Within r2SCAN+rVV10, a surface Ta atom (bonded to 10 Ta, and to 2 C and O of the adsorbate; level with the adsorbate-free surface's top heavy atom) beside reacted W(CO)6 (split into C5O5W (on Ta) and CO (on Ta)) on clean Ta(110) (coverage 0.81 per nm²) (remark: other products may be lower) is found to have a shortest Ta–Ta bond of 2.79 Å, a length of the longest tantalum–tantalum bond of 3.69 Å, a min. Ta-C bond length (C in adsorbate) of 2.02 Å, a maximum bond length r_max(Ta–C_ads) of 2.21 Å and a length of the Ta-O bond to the adsorbed species of 2.25 Å.